At the hybrid DFT (HSE06) level, orthorhombic YCu₃Ga₂ in #65 (constrained to the YCu₃Al₂ lattice) shows a calculated Eg of 0.00 eV. At the hybrid DFT (HSE06) level, triclinic ordered CsSbS₀.₅TeSe₀.₅ in #1 shows a formation enthalpy of -0.68 eV atom⁻¹. According to DFT-PBEsol, orthorhombic In₅GaP₆ in #21 has an isotropic aggregate VP of 4.962 km s⁻¹, a transverse sound velocity vt of the polycrystalline aggregate of 2.720 km s⁻¹ and a Debye temperature (elastic) of 311.1 K. At the hybrid DFT (HSE06) level, tetragonal Pd₂AgZn in #123 (remark: without LO-TO splitting) shows a highest Γ-point phonon frequency of 207 cm^-1. At the DFT-PBEsol level, ScNb4Cu in P4/mmm (on the lattice of ScZr4Cu) shows a (ρλ)_c of 13.61 10⁻¹⁶ Ω m². According to DFT-PBEsol, orthorhombic ordered Mg₀.₂Zn₀.₈Se₀.₂Te₀.₈ in #44 (uniaxial strain ε = +1.2% along [001]) (remark: without LO-TO splitting) has a highest Γ-point phonon frequency of 301 cm^-1. According to DFT (r2SCAN), Si5C in P3m1 (+0.8% biaxial strain in the (0001) plane) has a volume of 17.0 Å3/atom. According to r2SCAN+D3(BJ), Sr2CdCl6 in P-31m (at 1.5 GPa) has a calculated smallest valence-to-conduction band gap at the same k-point of 4.511 eV. At the DFT (r2SCAN) level, rhombohedral NaScAg₂Cl₆ in #146 (biaxially strained by +1.5% in the (0001) plane, cell otherwise fixed) shows a static k value of 10.0. According to SevenNet-l3i5 (machine-learned potential), rhombohedral ordered Sn₀.₂₅Ge₀.₇₅ in #160 ((0001)-plane biaxial strain: -0.5%) has a volume of 26.2 Å3/atom. At the DFT-PBEsol level, cubic ScIrCu₆ in #225 shows a VRH Poisson's ratio of 0.379. According to hybrid DFT (HSE06), cubic KF in #225 ((111)-plane biaxial strain: -1.6%) has a calculated smallest valence-to-conduction band gap at the same k-point of 8.172 eV, a strain energy Es of 1.951 meV/atom and an average in-plane stress (tensile positive) of -0.888 GPa. Experimentally, unstrained KF (rocksalt, Fm-3m) has a band gap of 10.7 eV.